Calculated properties

When cubic ordered Si0.875Ge0.125 (P-43m, no. 215) is calculated with DFT (LDA), the bulk modulus is 94 GPa.
We ran PET-OMat-S (machine-learned potential) on cubic yttrium lutetium nickel antimonide Y3LuNi4Sb4 (P-43m, no. 215) and found that its bulk modulus is 93 GPa.